InGaZnO4 in the amorphous state, Ga atom (bonded to 4 O; 3.86 Å from the defect) at interstitial H (charge -1; as H on metal; nearest metals Zn at 1.7 Å, In at 1.8 Å, Ga at 2.9 Å, Zn at 3.0 Å and In at 3.2 Å) by HSE06 on r2SCAN geometries (remark: such values missed their lab check; a learned potential made the glass; usually not the lowest form at this charge; includes a lasting rearrangement of the glass) -> C_Q (e²qQ/h) of ⁷¹Ga -20.2 MHz